First-principles data

crystal	space group	system	method	largest phase-matched effective d at 800 nm [pm/V]	phase-matched d²/n³ at 800 nm [pm²/V²]	powder-averaged d at 800 nm [pm/V]	largest d for like polarisations at 800 nm [pm/V]
NIO5	Cm, #8	wavelength: 800	at 800 nm, r²SCAN carried to HSE06's gap by Miller's rule	10.02	20.19	10.83	21.28